{"formula": "Mg4PtSn", "sg": "R-3m, No. 166", "case": "indium substitutional on magnesium (In_Mg) (10-fold site), 3.57% In substitution", "xc": "mBEEF", "remark": "doubtful: the k-mesh, or the interpolation on it, may be too coarse", "DOS within ~0.4 eV of EF [states/eV per atom]": 0.365}
{"formula": "ZnCd3SSe2Te", "sg": "Amm2, No. 38", "xc": "DFT (r2SCAN)", "average volume per atom [Å3/atom]": 27.7}
{"formula": "Ti2SiAsTe2", "case": "neutral vacancy on the tellurium sublattice (V_Te) in a sheet, supercell of 24 atoms", "xc": "DFT (r2SCAN)", "DOS within ~0.4 eV of EF [states/eV per atom]": 0.453}
{"formula": "FrLuS2", "sg": "R-3m, No. 166", "case": "(11-20) surface plane, 9.9-Å-thick slab", "xc": "DFT (LDA)", "conduction band minimum below the vacuum level [eV]": 2.31}
{"formula": "ZrTa2NbN4", "sg": "P4mm, No. 99", "case": "(1 1 0) surface plane, 11.0-Å-thick slab", "xc": "DFT (PBEsol)", "vacuum work function [eV]": 2.87}
{"formula": "InGaSe2", "sg": "C2/m", "xc": "HSE12", "calculated band gap [eV]": 1.80}
{"formula": "Y6AsBi5", "sg": "C2/m, No. 12", "xc": "SevenNet-l3i5 (machine-learned potential)", "formation energy from the elements [eV atom⁻¹]": -0.99}
{"formula": "HgZn4S3Te2", "sg": "Cm, No. 8", "case": "neutral vacancy on the sulfur sublattice (V_S) (site 2 of 3), pure-element reservoirs, 30-atom supercell", "xc": "hybrid DFT (HSE06)", "remark": "doubtful: it includes the strain energy of another functional's geometry", "defect formation energy [eV]": 3.47}
{"formula": "TaNbGe", "sg": "Pnma, No. 62", "case": "indium substitutional on germanium (In_Ge), 1/8 substitution", "xc": "r²SCAN+SOC", "DOS within ~0.4 eV of EF [states/eV per atom]": 0.345}
{"formula": "WTiO4", "sg": "I-4m2", "case": "F substituting for O (next to 2 Ti and 1 W), 25% F", "xc": "DFT (r2SCAN)", "unit-cell edge length a [angstrom]": 3.942, "unit cell dimension c [angstrom]": 8.429, "mean dopant-site bond length (CN = 3) [angstrom]": 2.066, "per-atom volume change ΔV/V0 [%]": -0.155}
{"formula": "Pt5NiAs", "sg": "Pmmm", "case": "Si substituting for As, 1 in 4", "xc": "hybrid DFT (HSE06)", "remark": "doubtful: it includes the strain energy of another functional's geometry", "substitution energy E_sub [eV]": -2.18}
{"formula": "PtCuAl4", "sg": "C2/m, No. 12", "case": "(1 0 0) surface plane, 13.4-Å-thick slab", "xc": "DFT (PBEsol)", "vacuum work function [eV]": 4.31}
{"formula": "IrRhPd", "sg": "P-3m1, No. 164", "case": "(10-10) surface plane, 9.4-Å-thick slab", "xc": "DFT (r2SCAN)", "vacuum work function [eV]": 5.07}
{"formula": "HfWSi", "sg": "Pnma, No. 62", "case": "aluminum substitutional on silicon (Al_Si), 1/8 substitution", "xc": "GAM", "DOS within ~0.4 eV of EF [states/eV per atom]": 0.360}
{"formula": "Fe2CoNi3", "sg": "Cmmm, No. 65", "xc": "hybrid DFT (HSE06)", "DOS within ~0.4 eV of EF [states/eV per atom]": 0.282, "near-EF spin polarization [%]": -16.34, "highest spin magnetic moment among all atomic sites [μB]": 3.328}
{"formula": "Pt5Cu", "sg": "P4/mmm, No. 123", "case": "(1 1 0) surface plane, 3.9-Å-thick slab", "xc": "DFT (LDA)", "remark": "doubtful", "DOS within ~0.2 eV of EF [states/eV per atom]": 1.586}